## Sn$_{2}$ZnBeAs$_{4}$ (I$\bar{4}$2m, no. 121)
HSE06 results
κ$_{ph}$ at 300 K along the most thermally conductive direction, from the BTE at the HSE06 level: 22.47 W/m-K
relative increase in HSE06 κ$_{ph}$ at T = 300 K with all elements monoisotopic: 5.5 %

## Mg$_{3}$SeS$_{2}$ (P$\bar{3}$m1, no. 164), temperature: 300, grain: 20
HSE06 results
κ$_{ph}$ at 300 K along the most thermally conductive direction, from the BTE at the HSE06 level: 5.36 W/m-K
average isotopically pure lattice thermal conductivity at 300 K (BTE, HSE06): 5.27 W/m-K
relative weight of the four-phonon channel in the scattering of phonons that carry heat, from HSE06-based Boltzmann transport at 300 K: 11.9 %
Λ$_{50}$ at 300 K (phonon BTE, HSE06): 12.3 nm
a-axis lattice thermal conductivity at 300 K (BTE, HSE06): 5.36 W/m-K
κ$_{lat}$ along the b axis at 300 K from the phonon Boltzmann equation in HSE06: 5.36 W/m-K

## AgSbTe (Pnma), temperature: 300
HSE06 results
κ$_{ph}$ at 300 K along the most thermally conductive direction, from the BTE at the HSE06 level: 1.86 W/m-K
average isotopically pure lattice thermal conductivity at 300 K (BTE, HSE06): 1.38 W/m-K
relative weight of the four-phonon channel in the scattering of phonons that carry heat, from HSE06-based Boltzmann transport at 300 K: 26.0 %
Λ$_{50}$ at 300 K (phonon BTE, HSE06): 35.0 nm
a-axis lattice thermal conductivity at 300 K (BTE, HSE06): 1.05 W/m-K
κ$_{lat}$ along the b axis at 300 K from the phonon Boltzmann equation in HSE06: 1.86 W/m-K

## AlGa$_{2}$InO$_{6}$ (C2/c, no. 15)
HSE06 results
κ$_{ph}$ at 300 K along the most thermally conductive direction, from the BTE at the HSE06 level: 15.82 W/m-K

## CaV4O6 (C2/c), temperature: 300
HSE06 results
remark: without scattering by spins
κ$_{ph}$ at 300 K along the most thermally conductive direction, from the BTE at the HSE06 level: 14.47 W/m-K
average isotopically pure lattice thermal conductivity at 300 K (BTE, HSE06): 9.30 W/m-K
a-axis lattice thermal conductivity at 300 K (BTE, HSE06): 14.44 W/m-K
κ$_{lat}$ along the b axis at 300 K from the phonon Boltzmann equation in HSE06: 7.13 W/m-K
lattice thermal conductivity along the c axis at 300 K (BTE, HSE06): 6.26 W/m-K

## BiInO3 (Pna21)
HSE06 results
κ$_{ph}$ at 300 K along the most thermally conductive direction, from the BTE at the HSE06 level: 2.22 W/m-K

## Ni$_{3}$Hf$_{3}$Sb$_{4}$ (I$\bar{4}$3d, no. 220)
HSE06 results
κ$_{ph}$ at 300 K along the most thermally conductive direction, from the BTE at the HSE06 level: 3.30 W/m-K

## SiSeS (P2$_{1}$/c, no. 14), temperature: 300
HSE06+D3 results
κ$_{ph}$ at 300 K along the most thermally conductive direction, from the BTE at the HSE06 level: 7.45 W/m-K
average isotopically pure lattice thermal conductivity at 300 K (BTE, HSE06): 4.53 W/m-K
relative weight of the four-phonon channel in the scattering of phonons that carry heat, from HSE06-based Boltzmann transport at 300 K: 9.4 %
Λ$_{50}$ at 300 K (phonon BTE, HSE06): 35.9 nm
a-axis lattice thermal conductivity at 300 K (BTE, HSE06): 1.85 W/m-K
κ$_{lat}$ along the b axis at 300 K from the phonon Boltzmann equation in HSE06: 3.98 W/m-K

## Ta$_{2}$CaO$_{6}$ (Pbcn, no. 60)
HSE06 results
κ$_{ph}$ at 300 K along the most thermally conductive direction, from the BTE at the HSE06 level: 6.42 W/m-K

## Zn3BeO4 (I-42m), temperature: 300
HSE06 results
κ$_{ph}$ at 300 K along the most thermally conductive direction, from the BTE at the HSE06 level: 25.12 W/m-K
average isotopically pure lattice thermal conductivity at 300 K (BTE, HSE06): 26.47 W/m-K
relative weight of the four-phonon channel in the scattering of phonons that carry heat, from HSE06-based Boltzmann transport at 300 K: 5.3 %
Λ$_{50}$ at 300 K (phonon BTE, HSE06): 117.7 nm
a-axis lattice thermal conductivity at 300 K (BTE, HSE06): 25.12 W/m-K
κ$_{lat}$ along the b axis at 300 K from the phonon Boltzmann equation in HSE06: 25.12 W/m-K

## InScO$_{3}$ (P6$_{3}$cm, no. 185), temperature: 300
HSE06 results
κ$_{ph}$ at 300 K along the most thermally conductive direction, from the BTE at the HSE06 level: 3.39 W/m-K
average isotopically pure lattice thermal conductivity at 300 K (BTE, HSE06): 2.52 W/m-K
relative weight of the four-phonon channel in the scattering of phonons that carry heat, from HSE06-based Boltzmann transport at 300 K: 11.2 %
Λ$_{50}$ at 300 K (phonon BTE, HSE06): 17.1 nm
a-axis lattice thermal conductivity at 300 K (BTE, HSE06): 2.07 W/m-K
κ$_{lat}$ along the b axis at 300 K from the phonon Boltzmann equation in HSE06: 2.07 W/m-K

## MgGeTeO6 (P42nm), temperature: 300
HSE06 results
κ$_{ph}$ at 300 K along the most thermally conductive direction, from the BTE at the HSE06 level: 26.32 W/m-K
average isotopically pure lattice thermal conductivity at 300 K (BTE, HSE06): 24.09 W/m-K
relative weight of the four-phonon channel in the scattering of phonons that carry heat, from HSE06-based Boltzmann transport at 300 K: 2.3 %
Λ$_{50}$ at 300 K (phonon BTE, HSE06): 86.7 nm
a-axis lattice thermal conductivity at 300 K (BTE, HSE06): 21.82 W/m-K
κ$_{lat}$ along the b axis at 300 K from the phonon Boltzmann equation in HSE06: 21.82 W/m-K

## Zn$_{2}$CdS$_{3}$ (Cmc2$_{1}$, no. 36), temperature: 300
HSE06 results
κ$_{ph}$ at 300 K along the most thermally conductive direction, from the BTE at the HSE06 level: 13.67 W/m-K
average isotopically pure lattice thermal conductivity at 300 K (BTE, HSE06): 13.85 W/m-K
relative weight of the four-phonon channel in the scattering of phonons that carry heat, from HSE06-based Boltzmann transport at 300 K: 17.0 %
Λ$_{50}$ at 300 K (phonon BTE, HSE06): 285.4 nm
a-axis lattice thermal conductivity at 300 K (BTE, HSE06): 12.84 W/m-K
κ$_{lat}$ along the b axis at 300 K from the phonon Boltzmann equation in HSE06: 13.35 W/m-K

## In$_{2}$CdCu$_{2}$Se$_{5}$ (Cm, no. 8), temperature: 300
HSE06 results
κ$_{ph}$ at 300 K along the most thermally conductive direction, from the BTE at the HSE06 level: 5.02 W/m-K
average isotopically pure lattice thermal conductivity at 300 K (BTE, HSE06): 4.53 W/m-K
relative weight of the four-phonon channel in the scattering of phonons that carry heat, from HSE06-based Boltzmann transport at 300 K: 19.9 %
Λ$_{50}$ at 300 K (phonon BTE, HSE06): 190.2 nm
a-axis lattice thermal conductivity at 300 K (BTE, HSE06): 4.25 W/m-K
κ$_{lat}$ along the b axis at 300 K from the phonon Boltzmann equation in HSE06: 5.02 W/m-K

## Ca2InSbN4 (Pmn21)
HSE06 results
κ$_{ph}$ at 300 K along the most thermally conductive direction, from the BTE at the HSE06 level: 23.41 W/m-K

## clinopyroxene MgGeO$_{3}$
HSE06 results
κ$_{ph}$ at 300 K along the most thermally conductive direction, from the BTE at the HSE06 level: 15.49 W/m-K

## HgCdO2 (C2/m), temperature: 300
HSE06 results
κ$_{ph}$ at 300 K along the most thermally conductive direction, from the BTE at the HSE06 level: 12.43 W/m-K
average isotopically pure lattice thermal conductivity at 300 K (BTE, HSE06): 9.04 W/m-K
relative weight of the four-phonon channel in the scattering of phonons that carry heat, from HSE06-based Boltzmann transport at 300 K: 9.5 %
Λ$_{50}$ at 300 K (phonon BTE, HSE06): 52.2 nm
a-axis lattice thermal conductivity at 300 K (BTE, HSE06): 7.22 W/m-K
κ$_{lat}$ along the b axis at 300 K from the phonon Boltzmann equation in HSE06: 7.22 W/m-K

## Ga$_{4}$SrO$_{7}$ (C2/c, no. 15), temperature: 300
HSE06 results
κ$_{ph}$ at 300 K along the most thermally conductive direction, from the BTE at the HSE06 level: 6.97 W/m-K
average isotopically pure lattice thermal conductivity at 300 K (BTE, HSE06): 5.41 W/m-K
relative weight of the four-phonon channel in the scattering of phonons that carry heat, from HSE06-based Boltzmann transport at 300 K: 12.2 %
Λ$_{50}$ at 300 K (phonon BTE, HSE06): 38.2 nm
a-axis lattice thermal conductivity at 300 K (BTE, HSE06): 4.85 W/m-K
κ$_{lat}$ along the b axis at 300 K from the phonon Boltzmann equation in HSE06: 4.38 W/m-K

## monoclinic Ga$_{2}$O$_{3}$
HSE06 results
κ$_{ph}$ at 300 K along the most thermally conductive direction, from the BTE at the HSE06 level: 20.71 W/m-K

## GaLaTe$_{2}$ (P2$_{1}$/m, no. 11)
HSE06 results
κ$_{ph}$ at 300 K along the most thermally conductive direction, from the BTE at the HSE06 level: 1.26 W/m-K

## TlGe$_{3}$SbTe$_{5}$ (R3m, no. 160), temperature: 300
HSE06 results
κ$_{ph}$ at 300 K along the most thermally conductive direction, from the BTE at the HSE06 level: 0.92 W/m-K
average isotopically pure lattice thermal conductivity at 300 K (BTE, HSE06): 0.74 W/m-K
relative weight of the four-phonon channel in the scattering of phonons that carry heat, from HSE06-based Boltzmann transport at 300 K: 16.2 %
Λ$_{50}$ at 300 K (phonon BTE, HSE06): 3.4 nm
a-axis lattice thermal conductivity at 300 K (BTE, HSE06): 0.92 W/m-K
κ$_{lat}$ along the b axis at 300 K from the phonon Boltzmann equation in HSE06: 0.92 W/m-K

## Mg2ZnS3 (Cmc21), temperature: 300
HSE06 results
κ$_{ph}$ at 300 K along the most thermally conductive direction, from the BTE at the HSE06 level: 15.88 W/m-K
average isotopically pure lattice thermal conductivity at 300 K (BTE, HSE06): 14.76 W/m-K
relative weight of the four-phonon channel in the scattering of phonons that carry heat, from HSE06-based Boltzmann transport at 300 K: 9.0 %
Λ$_{50}$ at 300 K (phonon BTE, HSE06): 102.6 nm
a-axis lattice thermal conductivity at 300 K (BTE, HSE06): 12.82 W/m-K
κ$_{lat}$ along the b axis at 300 K from the phonon Boltzmann equation in HSE06: 13.81 W/m-K

## HfRb$_{2}$O$_{3}$ (Pnma, no. 62), temperature: 300
HSE06 results
κ$_{ph}$ at 300 K along the most thermally conductive direction, from the BTE at the HSE06 level: 1.93 W/m-K
average isotopically pure lattice thermal conductivity at 300 K (BTE, HSE06): 1.12 W/m-K
relative weight of the four-phonon channel in the scattering of phonons that carry heat, from HSE06-based Boltzmann transport at 300 K: 27.1 %
Λ$_{50}$ at 300 K (phonon BTE, HSE06): 2.3 nm
a-axis lattice thermal conductivity at 300 K (BTE, HSE06): 1.93 W/m-K
κ$_{lat}$ along the b axis at 300 K from the phonon Boltzmann equation in HSE06: 0.64 W/m-K

## In$_{2}$SrO$_{4}$ (Pnma, no. 62)
HSE06 results
κ$_{ph}$ at 300 K along the most thermally conductive direction, from the BTE at the HSE06 level: 9.56 W/m-K